Computed values

AlSb (F-43m), carriers: electrons by PBEsol, with HSE06's band energies → electron mobility along the highest-mobility axis (full matrix elements) 350 cm2/V·s, μ(m*$_{DOS}$/m$_{0}$)^(3/2) for electrons 540 cm2/V·s, electron momentum relaxation time 70 fs, abs(S) at n$_{e}$ = 10¹⁸ cm⁻³ (same model) 460 μV K⁻¹, acoustic-phonon resistivity share ρ$_{ac}$/ρ for electrons (nearest 5%) 35 %, HSE06 electron DOS effective mass 1.33 mₑ
Mg(XeF$_{2}$)$_{2}$(AsF$_{6}$)$_{2}$ (Pbam) by r2SCAN+rVV10 → bulk modulus B 16 GPa
Rb$_{2}$Sc(HPO$_{3}$)$_{2}$Cl (P-3m1) by G0W0 from r2SCAN (with r2SCAN's spin-orbit coupling added) → calculated direct QP gap (G₀W₀+SOC) 8.32 eV, lowest direct bandgap relative to the fundamental bandgap (one-shot GW with spin-orbit interaction) 0.08 eV
pyrite-type CdSe$_{2}$, temperature: 300 by r2SCAN+rVV10 → phonon thermal conductivity along the c axis at 300 K from r2SCAN Boltzmann transport calculations 1.70 W/(m K)
CaHf2N3 (Pnma) by DFT-r2SCAN → shear elastic modulus 162 GPa, E-modulus 386 GPa
ScW$_{2}$C$_{3}$ (P6$_{3}$/mmc) by r2SCAN, from the optical spectrum → plasma frequency ω$_{p}$ of the free electrons 4.33 eV
Cs3Nb3MoTe8 (P63/mmc) by r2SCAN+rVV10 → magnetization M 0.00 Bohr magnetons per atom
CsIn5(TeO3)4I4Br4 (P1) by DFT-r2SCAN → volume per atom 25.7 Å³ per atom
TlBa$_{2}$TaO$_{6}$ (Fm-3m) by DFT-HSE06 → calculated direct gap E$_{g}$^dir 4.31 eV, theoretical density 8.45 g/cm^3, E$_{compound}$ − E$_{competing}$ phases -34 meV atom⁻¹
Mg$_{2}$Si$_{5}$O$_{12}$ (Ima2) by DFT-r2SCAN → magnetization M 0.00 Bohr magnetons per atom
Sc$_{4}$SiTe$_{3}$ (P2/c) by DFT-r2SCAN → magnetization M 0.00 Bohr magnetons per atom
CoNi$_{8}$ (I4/mmm) by DFT-PBEsol → lowest principal resistivity ρ$_{min}$ at 300 K (phonon scattering only) 1.87 μΩ cm, average current spin polarisation with electron–phonon scattering alone 89 %, magnitude of the mean phonon-limited current spin polarization 89 %, phonon-limited current spin polarization P, maximized over direction 89 %
CaSn$_{2}$S$_{2}$ (P-3m1) by DFT-HSE06 → calculated direct gap E$_{g}$^dir 0.90 eV
BaN$_{4}$ (Pnma) by DFT-r2SCAN → volume per atom 18.6 Å³ per atom
CaHg$_{3}$Ti$_{4}$O$_{12}$ (R3) by r2SCANh → static k value 174.5
Fe$_{2}$OsAl$_{2}$Si$_{3}$ (P-1) by DFT-r2SCAN → calculated band gap 0.49 eV
MgZr(BO$_{3}$)$_{2}$ (R-3), temperature: 300 by DFT-HSE06 → lattice contribution to the thermal conductivity at 300 K, maximum over all directions (Boltzmann transport, HSE06) 9.36 W/(m K), average isotopically pure lattice thermal conductivity at 300 K (BTE, HSE06) 8.83 W/(m K), relative contribution of four-phonon processes to the scattering of heat-carrying modes at 300 K, from the Boltzmann transport equation with HSE06 5.0 %, phonon mean-free-path at a normalised accumulated thermal conductivity of 0.5 at 300 K (Peierls–Boltzmann equation, HSE06) 27.7 nm, lattice contribution to the a-axis thermal conductivity at 300 K (HSE06 + BTE) 9.36 W/(m K), HSE06-BTE κ$_{l}$ ∥ b at 300 K 9.36 W/(m K)
NaBiSe2 (C2/c) by r2SCAN+rVV10, without spin-orbit coupling, over all directions → conduction-band effective mass 0.27 mₑ
Co$_{2}$Be$_{11}$ (I-43m), spin-orbit: if heavy by phonons alone in r2SCAN, at 300 K → intrinsic (phonon-limited) resistivity ρ at 300 K 33.83 μΩ cm, electron mean free path λ at 300 K (r2SCAN, with any SOC correction) 4.8 nm
SiAsTe$_{3}$ (R3m) by DFT-r2SCAN → magnetization M 0.00 Bohr magnetons per atom
CaHfN$_{2}$ (R-3m) by DFT-HSE06 → calculated band gap 1.44 eV
Cu$_{3}$Zn$_{2}$Ga (P2/c) by DFT-r2SCAN → v$_{F}$ (rms) 11.43 10⁵ m/s, plasma frequency along the a axis 8.09 eV, ħω_p,b 7.99 eV, intraband plasma frequency for c-axis polarisation 8.29 eV
Ga3B17N18 (Amm2) by r2SCAN with independent particles and HSE06's gap, where absorption reaches 1 per μm (remark: by direct transitions alone, 0.06 eV above the indirect gap) → photon energy at which the absorption coefficient reaches 1 μm⁻¹ 3.43 eV
Hg$_{2}$SiTe$_{4}$ (I-4), temperature: 600, bands: hse06, carriers: electrons, doping: 19 by perturbation theory (r2SCAN) → ion-clamped dielectric constant passed to AMSET 11.4